1. polar orthorhombic (Pca21) Hf0.5Zr0.5O2 with Lu on 12.5% of the cation sites and Nb on 12.5% of the cation sites, stress-free, one quasi-random Hf12Zr12Lu4Nb4O64 cell, lowest unconstrained path found for polarization reversal in 32 formula units: HSE06 on r2SCAN+rVV10 geometries theoretical energy gap (at the transition state) 4.75 eV
2. polar Pca2₁ ZrO₂ with cation-site fractions of 3.12% Zn and 3.12% Mo, relaxed lattice parameters and positions (zero stress), one Zr₃₀ZnMoO₆₄ SQS, no configurational averaging: r2SCAN+rVV10 effective coordination number of zinc 5.4, mean bond distance of Zn to its bonded neighbours 2.128 Å, effective coordination number of zirconium 6.7, mean bond distance of Zr to its bonded neighbours 2.142 Å, effective coordination number of molybdenum 5.9, mean bond distance of Mo to its bonded neighbours 1.954 Å
3. CO₂ on a ScSi(010) surface terminated by both Sc and Si atoms (indexed with c < a < b): RPBE//rev-vdW-DF2 (remark: the same calculation in rev-vdW-DF2 missed its lab check on binding energies; the program warned about an electronic state) G_ads (harmonic), 10 Pa, 200 °C -0.22 eV, G_ads (harmonic), 10 Pa, 300 °C 0.04 eV, G_ads (harmonic), 10 Pa, 400 °C 0.28 eV
4. H-passivated Si(100)-2×1 with each dimer atom bonded to one H, SiHCl3 adsorbed, 1.18 nm² of surface per supercell: r2SCAN+rVV10 closest Si···H contact, Si of the molecule to H of the surface 2.95 Å
5. interstitial H near the interface of Al2O3 on As-terminated In0.5Ga0.5As(001), 1.6 Å into the In0.5Ga0.5As from interface 2, the lower As-terminated (001) face of In0.5Ga0.5As against Al2O3, bonded to 1 As at charge +1, bonded to 1 As at charge -1: TASK (remark: one site in one model; its depth differs with its charge; the same calculation in HSE06 missed its lab check) Hubbard U of the defect level, U_eff, with q = 0 as the middle charge state -0.37 eV
6. non-crystalline AuAl₂, amorphized by a melt-quench cycle: PBEsol (remark: a learned potential made the glass) typical Au–Au nearest-neighbor distance 2.92 Å, typical distance from Au to its nearest Al neighbor 2.55 Å, typical Al–Al nearest-neighbor distance 2.74 Å
7. a-Si₃N₄ slab terminated by NH₂ (4.3 nm⁻²) and NH (4.3 nm⁻²), reaction N-H* + SiH3Cl → N-SiH2Cl* + H2, A = 1.16 nm², P = 10 Pa: transition-state theory on optB88-vdW//r2SCAN+rVV10 (remark: r2SCAN+rVV10 missed its lab check on sticking probabilities; its edge-sharing tetrahedra may be unusually reactive; one patch of a glass that a learned potential made; other bonds change too; the slab has a lower form; with estimated vibrations) log10 of the first-order rate constant for reaction of the adsorbed species, in s⁻¹, at 250 °C -1.2
8. initially bare AlN(10-10), after adsorbing 2.2 Cl per nm², reaction Cl(g) → Cl(surface), 0.93 nm² cell: RPBE//r2SCAN+rVV10 (remark: not checked against measurements) coverage-averaged reaction energy, 0 → this coverage -2.69 eV
9. Sc-substituted ZnO in the rocksalt structure (cation-site occupancy: 4.17% Sc, 2.08% compensating vacancies), relaxed lattice parameters and positions (zero stress), one Zn₄₅Sc₂O₄₈ SQS, no configurational averaging: r2SCAN+rVV10 cell volume normalised by the number of cation sites 19.32 Å^3
10. the gas-phase reaction VI4 + H2O → VI3(OH) + HI: CCSD(T)//PBE0-D3(BJ) (remark: not checked against measurements; the program warned about an electronic state; the barrier from the reactants' complex may be much higher) enthalpy of activation, ΔH‡, at T = 298 K for a single step, with separated reactants as the zero of enthalpy 48.5 kJ/mol
11. process e⁻ + HCNH → NH + CH⁻ (dissociative attachment, gas phase), parent molecule: iminomethyl radical: CCSD(T)//ωB97X-D3(BJ) (remark: not checked against measurements) thermochemical threshold E_th(0 K) 5.70 eV
12. non-crystalline InGaZnO₄, O atom (bonded to 1 In, 1 Ga and 1 Zn; 2.98 Å from the defect) at an O vacancy holding one H (charge -1; as H on metal; the missing O was bonded to 1 In, 2 Ga and 1 Zn; nearest metals Ga at 2.0 Å, Zn at 2.0 Å, Ga at 2.2 Å, In at 2.4 Å and Zn at 3.3 Å): LAK on r2SCAN geometries (remark: such values missed their lab check; a learned potential made the glass; it may ionize in a larger cell; metals trap two of the electrons, and in HSE06 such forms are almost never as stable as charge +1) nuclear quadrupole coupling constant C_Q of ¹⁷O 4.15 MHz
13. a free-standing (100) film of 6 cation layers cut from polar orthorhombic (Pca21) Hf0.5Zr0.5O2, polar axis c, Hf and Zr in alternate planes, at +1.5% biaxial strain, bare: HSE06 on r2SCAN+rVV10 geometries (remark: not checked against measurements; it may have no barrier to the lower form; only metastable; the k-mesh can miss a band edge) surface ionization energy at the positive end of the polarization 7.98 eV, ionisation potential at the negatively polarised face 8.15 eV, E_vac − E_CBM at the positive polar face 3.03 eV, depth of the conduction band minimum below the vacuum level of the negative polar face 3.20 eV, theoretical energy gap (counting any surface states) 4.95 eV
14. Al(NMe2)3 adsorbed on α-cristobalite SiO2(101) with 4.9 single silanols per nm², coverage 0.61 per nm², reacted: AlC6H19N3 (with H from the surface, on O): HSE06-D3//r2SCAN+rVV10 (remark: the same calculation in r2SCAN+rVV10 missed its lab check; counts from the monomer, though the vapour can be largely dimers; other products may be lower) E_ads for reactive adsorption from the gas phase (negative if exothermic) -3.20 eV
15. trisilylamine adsorbed on bare θ-TaN(0001), ending in Ta, coverage 1.12 per nm², reacted: split into Si3NH7 (on Ta) and 2 × H (on Ta), 2 Si-H bonds opened: r2SCAN+rVV10 (remark: this method missed its lab check; the surface is metastable, as it has a lower form; other products may be lower) E_ads for reactive adsorption from the gas phase (negative if exothermic) -9.82 eV
16. tetragonal (P42/nmc) HfO₂ co-doped with 12.5 at.% Sc and 12.5 at.% Nb (cation basis), relaxed lattice parameters and positions (zero stress), one Hf₂₄Sc₄Nb₄O₆₄ SQS, no configurational averaging: r2SCAN+rVV10 (remark: not checked against measurements; the tetragonal cell is distorted, and is tetragonal only on average) average ion-clamped dielectric constant ε_∞ 4.91